First-principles data

We ran r2SCAN on NiTi (space group P-3) (+1% uniaxial strain along [0001], other dimensions held) and found that its density of electronic states g(E) within roughly 0.4 eV on either side of the Fermi level is 1.079 states/eV per atom, its energy relative to the unstrained structure is 0.823 meV/atom and its σ (uniaxial, tension positive) is 1.968 GPa.
We ran PBEsol on the Cr-Pt-Cd compound CrPt2Cd (space group P4/mmm) (+1.2% uniaxial strain along [110]) and found that its density of electronic states g(E) within roughly 0.4 eV on either side of the Fermi level is 0.711 states/eV per atom, its max. atomic spin moment ms is 2.106 μ_B, its energy relative to the unstrained structure is 1.257 meV/atom and its σ (uniaxial, tension positive) is 2.187 GPa.
We ran PBEsol on MgMo2O4 (magnesium molybdenum oxide) (space group Imma) and found that its density of electronic states g(E) within roughly 0.4 eV on either side of the Fermi level is 0.363 states/eV per atom and its max. atomic spin moment ms is 0.803 μ_B.
We ran r2SCAN on Hf2Fe2Ir2InGa (space group P-4m2) and found that its density of electronic states g(E) within roughly 0.4 eV on either side of the Fermi level is 0.328 states/eV per atom.
We ran MS-B86bl on Mn2Pd4SiGe (space group Amm2) (no spin) and found that its density of electronic states g(E) within roughly 0.4 eV on either side of the Fermi level is 1.000 states/eV per atom.
When the Ta-Pd compound Ta7Pd6 (space group R-3m) (on the lattice of Ta7Ag6) is calculated with r2SCAN, the density of electronic states g(E) within roughly 0.4 eV on either side of the Fermi level is 0.863 states/eV per atom.
We ran MS2 on MgCu2SiS2TeSe (space group Cc) and found that its density of electronic states g(E) within roughly 0.4 eV on either side of the Fermi level is 0.375 states/eV per atom.
We ran HISS on Ir4SiGe (space group Pmn21) and found that its density of electronic states g(E) within roughly 0.4 eV on either side of the Fermi level is 0.297 states/eV per atom.
We ran BEEF-vdW on Pt7Ge4 (platinum germanide) (space group Imm2) (on the lattice of Ni7Ge4) and found that its density of electronic states g(E) within roughly 0.4 eV on either side of the Fermi level is 0.309 states/eV per atom.
When Al4Ti3C6 (aluminum titanium carbide) (space group R-3m) (on the lattice of Al4Zr3C6) is calculated with r2SCAN, the density of electronic states g(E) within roughly 0.4 eV on either side of the Fermi level is 0.171 states/eV per atom.
When Ti2SiCrC4 (space group P3m1) (on the lattice of Ti2SiMoC4) is calculated with OFR2, the density of electronic states g(E) within roughly 0.4 eV on either side of the Fermi level is 0.236 states/eV per atom, the near-EF spin polarization is 57.42 % and the max. atomic spin moment ms is 2.129 μ_B.
When the Ir-Ga compound Ir2Ga5 (space group C2/c) (-1% uniaxial strain along [010]) is calculated with HSE03, the density of electronic states g(E) within roughly 0.4 eV on either side of the Fermi level is 0.146 states/eV per atom, the energy relative to the unstrained structure is 0.984 meV/atom and the σ (uniaxial, tension positive) is -1.920 GPa.
We ran r2SCAN on WAlO4 (space group Pmmm) and found that its density of electronic states g(E) within roughly 0.4 eV on either side of the Fermi level is 0.192 states/eV per atom.
When Sc3In3SnSe8 (scandium indium tin selenide) (space group R-3m) is calculated with optB88-vdW, the density of electronic states g(E) within roughly 0.4 eV on either side of the Fermi level is 0.211 states/eV per atom.
We ran MS1 on the Nb-Ru-Co compound Nb3Ru5Co4 (space group Pmmm) and found that its density of electronic states g(E) within roughly 0.4 eV on either side of the Fermi level is 0.900 states/eV per atom.
We ran optPBE-vdW on BaSr3Cd4Bi4S2 (space group Amm2) (at 6 GPa) (remark: doubtful) and found that its density of electronic states g(E) within roughly 0.4 eV on either side of the Fermi level is 0.310 states/eV per atom.
When Fe8Al3 (space group R-3m) (spins ferromagnetic) is calculated with LDA, the density of electronic states g(E) within roughly 0.4 eV on either side of the Fermi level is 0.946 states/eV per atom, the near-EF spin polarization is -17.47 % and the max. atomic spin moment ms is 2.305 μ_B.
We ran r2SCAN on VCrC (vanadium chromium carbide) (space group P-31m) and found that its density of electronic states g(E) within roughly 0.4 eV on either side of the Fermi level is 0.687 states/eV per atom.
When the Ni-Ag-Au compound Ni8AgAu3 (space group P-6m2) is calculated with PBEsol, the density of electronic states g(E) within roughly 0.4 eV on either side of the Fermi level is 1.713 states/eV per atom and the max. atomic spin moment ms is 0.444 μ_B.
When Cr5Al2CN2 (space group R-3m) (spins ferromagnetic) is calculated with r2SCAN, the density of electronic states g(E) within roughly 0.4 eV on either side of the Fermi level is 0.452 states/eV per atom, the near-EF spin polarization is 4.15 % and the max. atomic spin moment ms is 2.521 μ_B.
We ran r2SCAN on Fe9Al2Si (iron aluminum silicide) (space group P-3m1) and found that its density of electronic states g(E) within roughly 0.4 eV on either side of the Fermi level is 0.426 states/eV per atom, its near-EF spin polarization is -25.15 % and its max. atomic spin moment ms is 2.588 μ_B.
We ran HSE06 on Sn2GeTeSe3 (space group P1) and found that its density of electronic states g(E) within roughly 0.4 eV on either side of the Fermi level is 0.291 states/eV per atom.
When La2SbSe (space group Fd-3m) (+2.4% biaxial strain in the (001) plane) is calculated with sX-LDA, the density of electronic states g(E) within roughly 0.4 eV on either side of the Fermi level is 0.393 states/eV per atom.
We ran HSE06 on Sr4In2Zn6Sn3Ge5 (space group Fmm2) (-0.75% biaxial strain in the (001) plane) (remark: doubtful) and found that its density of electronic states g(E) within roughly 0.4 eV on either side of the Fermi level is 0.150 states/eV per atom.